Simulation summary

## Pb5Bi4 in C2/m
r2SCAN+rVV10 results
formation enthalpy: 0.04 eV atom⁻¹

## NaCl-type PY
DFT-r2SCAN results
formation enthalpy: -1.87 eV atom⁻¹
lab value: formation enthalpy -73.7 kcal/mol, or -1.6 eV/atom (NaCl type)